Calculated properties

amorphous SiO2 with 4.1×10¹⁴ OH/cm², reaction O-H* + HfCl4 → O-HfCl3* + HCl at a full inhibitor layer of trimethoxy(phenyl)silane (bound by SiPh(OMe)3 + H* → SiC8H11O2* + CH4O; 2.1 per nm²), surface cell area 1.45 nm², p = 10 Pa
functional: transition-state theory on HSE06-D3(BJ)//r²SCAN+rVV10
remark: not checked against measurements; one patch of a glass that a learned potential made; the slab has a lower form; with estimated vibrations
kB T² d ln k/dT for the reaction from the adsorbed state at 250 °C: 0.72 eV
base-10 logarithm of the unimolecular rate constant from the adsorbed state in s⁻¹ at 250 °C: 6.2
common logarithm of the rate coefficient for the reverse process (per second) at 250 °C: 10.5
log10 of the fraction of impinging molecules that react at 250 °C: 0.0

ion-pair production in the gas phase (e + WHCl2 → WHCl⁺ + Cl⁻ + e)
functional: r²SCAN-D4//ωB97X-D3(BJ)
remark: not checked against measurements
thermodynamic threshold (T = 0 K): 9.16 eV

gaseous WEtF5, name: ethylpentafluorotungsten
functional: B2GP-PLYP-D3(BJ)//ωB97X-D3(BJ)
remark: not checked against measurements
vertical ionization potential: 11.06 eV
adiabatic IP: 9.64 eV
vertical EA: 2.17 eV
electron affinity (adiabatic): 2.72 eV
vertical electron detachment energy of the anion: 3.26 eV

a-InGaZnO4 model prepared by cooling at 270 K/ps, In atom (neighbours O at 2.09, 2.11, 2.13, 2.15 and 2.25 Å; nearest metal Ga at 2.97 Å; 2.03 Å from the defect) at an O vacancy (charge +1; the missing O was bonded to 2 In and 1 Ga; nearest metals Ga at 1.8 Å, In at 2.0 Å, In at 2.5 Å, Ga at 3.5 Å and In at 3.5 Å)
functional: HSE06 on r²SCAN geometries
remark: a learned potential made the glass; this form is never the stable one in HSE06
site-projected s spin magnetisation (PAW sphere): 0.015 electrons
p component of the local spin magnetization in the PAW sphere: 0.018 electrons
atomic d spin population ρd within the PAW radius: 0.007 electrons

bare Ru(0001), reaction HfCp(NMe2)3 → C11H22HfN3* + H* (by C-H scission; HfCp(NMe2)3 = (cyclopentadienyl)tris(dimethylamido)hafnium) at a full inhibitor layer of (dimethylamino)trimethylsilane (bound by SiMe3(NMe2) → SiC5H14N* + ½ H2; 1.9 per nm²), less one molecule per cell,, 1.57 nm² cell
functional: optB88-vdW//r²SCAN+rVV10
remark: not checked against measurements
saddle-point energy relative to the isolated reactants: -1.35 eV
activation barrier relative to the adsorbed state: 0.51 eV
ΔE‡ shift of the TS level by the inhibitor (inhibited − uninhibited, best site on each): 0.82 eV
energy of the adsorbed products relative to the separated reactants: -2.18 eV

amorphous HfO2 with 6.7 OH per nm², reaction [C2H5S]* + Hf(NMe2)4 → NMe2* + [C2H5S]Hf(NMe2)3 (Hf(NMe2)4 = tetrakis(dimethylamido)hafnium) at a full inhibitor layer of ethanethiol (bound by EtSH + OH* → C2H5S* + H2O; 3.3 per nm²), less one molecule per cell,, 1.19 nm² cell, gas at 10 Pa
functional: transition-state theory on r²SCAN+rVV10
remark: not checked against measurements; an unconfirmed saddle; one patch of a glass that a learned potential made; with estimated vibrations
log10 of the attempt frequency for reaction from the adsorbed state in s⁻¹ at 250 °C: 7.5
base-10 logarithm of the unimolecular rate constant from the adsorbed state in s⁻¹ at 250 °C: -0.2

Zr(NEtMe)4 adsorbed on bare Mo(110), molecularly adsorbed at 0.65 per nm²
functional: vdW-DF2
shortest bond length between an N atom of the adsorbate and an Mo atom of the surface: 2.42 Å

bcc W(100) roughened by 0.75 monolayer of its own atoms on random lattice sites, mean of 2 samples, 161 Å² surface cell
functional: PBEsol + SOC + Boltzmann transport
remark: the same calculation in r2SCAN missed its lab check; the bare face reconstructs in this cell
non-specularity 1 − p of electron scattering (0 if specular): 0.715
resistivity increase due to surface scattering times film thickness, per surface, for thick films: 14.46 μΩ cm nm

ZrBi2 [Pnnm], relaxed using the r2SCAN functional, c the shortest axis and b the longest
functional: r²SCAN + Boltzmann transport with a constant mean free path
remark: this method missed its lab check; without dispersion, so weakly bound layers or chains may lie too far apart; the mean Hall coefficient's sign depends on the scattering that is assumed; the bands' parts of the mean Hall coefficient nearly cancel, so unequal scattering could change even its sign; so anisotropic that a polycrystal's value can lie far from the mean
ordinary RH (B ∥ a, B → 0, 295 K): 40.5 ×10⁻¹⁰ m³/C
normal Hall coefficient at 295 K (low field along b, negative for n-type conduction): 7.49 ×10⁻¹⁰ m³/C
weak-field ordinary Hall constant at 295 K for a c-axis field (positive if hole-like): -10.2 ×10⁻¹⁰ m³/C
295 K ordinary Hall coeff. (low field, avg. over directions, − for electrons, + for holes): 12.6 ×10⁻¹⁰ m³/C

TiSi2 [Cmcm], randomly placed Ti vacancies, c = 3.0/100 per lattice site, or 9% relative to Ti sites only
functional: DFT (PBEsol)
volumetric mass density: 4.01 g/cc
ΔV/V0 vs. the defect-free crystal with equal site count (uncertainty ≥ 0.5 percentage points): -1.2 %

Si(100)-(2×1), with one OH and one H on each dimer, and every OH on the same side of the row, reaction OH* + BuSH → SBu* + H2O (BuSH = butanethiol), 1.18 nm² cell, gas at 10 Pa
functional: transition-state theory on ωB97M-V//r²SCAN+rVV10
remark: not checked against measurements
Arrhenius activation energy for product desorption into the gas phase at 250 °C: 0.42 eV
log10 of the desorption rate constant of the gaseous product in s⁻¹ at 250 °C: 11.9

anion-doped polar o-Hf0.5Zr0.5O2 with 3.12% of the anion sites occupied by N and 1.56% of the O sites vacant as charge compensation, fully relaxed Hf16Zr16O61N2 supercell, one special quasi-random structure
functional: HSE06 hybrid DFT
remark: not checked against measurements
theoretical Eg (counting any defect levels): 4.7 eV

amorphous Al2O3 with 7.2×10¹⁴ OH/cm², reaction triazole → C2H2N3* + H* (by N-H scission; triazole = 1,2,4-triazole), surface cell area 1.11 nm²
functional: r²SCAN+rVV10
remark: this method missed its lab check on barriers; includes a surface proton's move; one patch of a glass that a learned potential made; other bonds change too; the slab has a lower form
activation barrier relative to the adsorbed state: 0.84 eV

an O vacancy near the interface of amorphous SiO2 on amorphous InGaZnO4 (model 2), 3.2 Å into the amorphous InGaZnO4 from interface 1, at a site bonded to 2 Ga + 1 Zn
functional: HSE06 hybrid DFT
remark: one site in one model
total spin magnetisation in charge state +1: 1 μB
closest Ga···Zn approach across the vacancy at charge state +1: 2.99 Å
Hirshfeld spin population of the most spin-polarized atom, Ga, charge state +1: 0.41 μB

amorphous InGaO_x (In/Ga = 1/5), Ga atom (with a share of the trapped electrons; neighbours O at 1.84, 1.87 and 1.93 Å; nearest metal Ga at 2.43 Å; 4.58 Å from the defect) at an O vacancy holding one H (charge -1; as H on metal; the missing O was bonded to 3 Ga; nearest metals Ga at 1.9 Å, Ga at 2.0 Å, Ga at 2.6 Å, Ga at 3.2 Å and Ga at 3.4 Å)
functional: LAK on r²SCAN geometries
remark: such values missed their lab check; a learned potential made the glass; metals trap two of the electrons, and in HSE06 such forms are almost never as stable as charge +1
⁷¹Ga quadrupole coupling constant (C_Q): 21.6 MHz
asymmetry parameter η of the electric field gradient tensor: 0.66

the reaction Ir(Me-amd)* + O* → Ir(CH3NC(CH3)NCH2)* + OH* on Ir(111), Me-amd: N,N'-dimethylacetamidinate
functional: r²SCAN+rVV10//rev-vdW-DF2
remark: the same calculation in rev-vdW-DF2 missed its lab check
energy barrier measured from the isolated adsorbed reactants: 1.45 eV

splitting of Ta(C2H4)(CH3)3Cl* into Ta(CH3)3Cl* and C2H4* on the Al3Ta(110) surface with aluminum as the outermost layer
functional: harmonic transition-state theory on optB88-vdW//rev-vdW-DF2
remark: the same calculation in rev-vdW-DF2 missed its lab check on barriers; a lower path, on which other bonds change too, may exist
log10(kf/s⁻¹) at 200 °C: -0.2
log10(kf/s⁻¹) at 300 °C: 2.5
log10(kf/s⁻¹) at 400 °C: 4.4
log10 of the reverse rate constant in s⁻¹ at 300 °C, per site at unit coverages: -4.1

interstitial oxygen in amorphous indium zinc oxide (In:Zn = 1:1), at a site where it rests at charge 0 as a peroxide ion, with O bonded to Zn at 2.04 Å, In at 2.21 Å, Zn at 2.27 Å, and O bonded to Zn at 2.07 Å, In at 2.17 Å, Zn at 2.28 Å
functional: r2SCAN meta-GGA
remark: a learned potential made the glass; not checked against measurements, and a related check on crystals missed; one site in one model; in a larger cell the conduction band may take its electrons
transition level ε(0/2-) measured from the VBM: 0.51 eV

ZrO2(-111) (monoclinic phase, bare surface), reaction Zr* + NbCl5(g) → [1 Nb in Zr's place, with 1 Cl adsorbed]* + ZrCl4(g) at a top Zr atom (originally bonded to 6 O), 1.33 nm² supercell
functional: HSE06-D3(BJ)//r²SCAN+rVV10
remark: not checked against measurements
reaction energy of the conversion: -1.18 eV

Cu2O(100) with 5.6 bridging OH/nm² (model of native copper oxide), HfCl4 adsorbed on a full inhibitor layer of acetylacetone (enol) (bound by Hacac + OH* → C5H7O2* + H2O; 2.8 per nm²), surface cell area 1.43 nm², p = 10 Pa
functional: transition-state theory on optB88-vdW//r²SCAN+rVV10
remark: not checked against measurements; with estimated vibrations
common logarithm of the fraction of sites occupied by the intact molecule at equilibrium at 250 °C, disregarding reactions: -9.1

AlN, interstitial Mn (Mn_i)
functional: HSE06 hybrid DFT
remark: a lower state may be missing; less sure for a partly filled d or f shell; the host's gap may be too narrow; this method missed its lab check
transition level ε(0/-) measured from the VBM: 5.20 eV
transition level ε(0/-) measured down from the CBM: 0.40 eV

perovskite SrTiO3 with 3 Ti replaced by Hf in a supercell of 8 formula units, P1, one SQS, σij = 0, pseudocubic frame with a ≤ b ≤ c
functional: DFT (PBEsol)
remark: not checked against measurements; the cell is polar, so this may be a frozen ferroelectric's response; omits the quantum motion that keeps real SrTiO3 non-polar; includes local shifts around the defects
point-charge polarization with formal ionic charges: 13.8 μC cm⁻²

gaseous WO2H(OiPr), name: hydrido(isopropoxo)dioxotungsten
functional: binary-encounter-Bethe (BEB) theory on Hartree-Fock orbitals with an ωB97M-V threshold
remark: not checked against measurements; Hartree-Fock's electronic state may differ from DFT's
total electron-impact ionization cross section at 12 eV: 0.0694 Å²
total electron-impact ionization cross section at 15 eV: 0.659 Å²
total electron-impact ionization cross section at 20 eV: 3.60 Å²
total electron-impact ionization cross section at 30 eV: 8.63 Å²
total electron-impact ionization cross section at 50 eV: 13.4 Å²
total electron-impact ionization cross section at 70 eV: 14.9 Å²

amorphous phase of HfSiO4, reaction Hf-O + NH3 → Hf-NH2 + H-O of one molecule with one Hf-O bond, breaking one 1.93 Å bond, chosen for its low saddle-point energy, between an attacked Hf with 6 O ligands and a leaving O linking 2 Hf at an angle of 144°
functional: r²SCAN+rVV10
remark: this method missed its lab check on reaction energies; a learned potential made the glass; other bonds change too; the search is unsure in glasses with a metal; the attacked bond doesn't fully break
energy change on reaction, starting from the free gas and the gas-free glass (negative when favoured): -0.94 eV

bare TiN(100), MoF6 adsorbed on a full inhibitor layer of pyridine (bound by pyridine → C5H4N* + ½ H2; 4.5 per nm²), 1.78 nm² cell
functional: transition-state theory on optB88-vdW//r²SCAN+rVV10
remark: not checked against measurements; each molecule is taken to wait as the bound ion; its electronic state is in doubt; the adsorbed precursor is ionized, so this holds only at about one per cell; with estimated vibrations
Arrhenius activation energy Ea,des for desorption of the intact molecule, T = 400 °C: 2.02 eV
250 °C rate constant for desorption as the intact molecule, as log10(k/s⁻¹): -4.2
400 °C rate constant for desorption as the intact molecule, as log10(k/s⁻¹): 0.2
550 °C rate constant for desorption as the intact molecule, as log10(k/s⁻¹): 2.9

boron replacing one silicon atom 2.3 Å beneath the tetragonal MoSi2(110) surface terminated by molybdenum and silicon
functional: RPBE on rescaled rev-vdW-DF2 geometries
remark: the same calculation in rev-vdW-DF2 missed its lab check on pure metals
substitutional incorporation energy (B source: gaseous BH3 minus 3/2 H2, Si sink: crystalline Si): 0.75 eV
seg. energy (ref. like site at depth 4.5 Å, negative favors this site): -0.10 eV

amorphous InZnO_x (In/Zn = 1/2), O atom (of those within 4 Å) whose 1s level changes most at an O vacancy holding one H (charge -1; with two electrons trapped on metals)
functional: HSE06 ΔSCF on r²SCAN geometries
remark: not checked against measurements; a learned potential made the glass; most sites may ionize in a larger cell; most sites are probably less stable than at charge +1
1σ spread of the O 1s core-level binding-energy shift over 4 sites: 0.70 eV

vapor-phase ligand metathesis of In(CH3)3 with SiCl4 giving In(CH3)2Cl and SiCl3CH3
functional: transition-state theory with Eckart tunneling on ωB97M-V//ωB97X-D3(BJ)
remark: not checked against measurements
log10(k∞/cm³ molecule⁻¹ s⁻¹) at 100 °C: -29.2
log10(k∞/cm³ molecule⁻¹ s⁻¹) at 200 °C: -26.3
log10(k∞/cm³ molecule⁻¹ s⁻¹) at 300 °C: -24.4
log10(k∞/cm³ molecule⁻¹ s⁻¹) at 400 °C: -23.0

reaction ZrBr4* → ZrBr3* + Br* on Si-terminated ZrSi2(021) (axes c < a < b)
functional: harmonic transition-state theory on RPBE//rev-vdW-DF2
log10(kf/s⁻¹) at 200 °C: 10.7
log10(kf/s⁻¹) at 300 °C: 11.0
log10(kf/s⁻¹) at 400 °C: 11.2
log10 of the reverse rate constant in s⁻¹ at 300 °C, per site at unit coverages: 4.4
log10 of the reactive sticking probability at 300 °C: -6.8

Sb-doped Si (Fd-3m, 3.12 at.% substitutional Sb, 1.5×10²¹ cm⁻³), neutral dopants in a periodic supercell, undoped r2SCAN lattice parameters
functional: r2SCAN meta-GGA
mean linear strain ε_lin if the fixed-cell constraint were released: 0.501 %
linear lattice dilation per unit dopant density: 3.23 Å^3

process NbH5(g) + e⁻ → NbH4(g) + H⁺(g) + 2e⁻
functional: CCSD(T)//ωB97X-D3(BJ)
remark: not checked against measurements
thermodynamic threshold (T = 0 K): 15.99 eV

near-interfacial H_i defect in the SiO2-on-Si(001) structure (model #3), bonded to 2 Si (charge +1) or 1 Si (charge -1), 8.3 Å into Si from interface 1
functional: TASK
remark: one site in one model; shallow levels aren't counted
stable charge state at the Si VBM: 1 e
charge state of lowest formation energy at the Si conduction band minimum: -1 e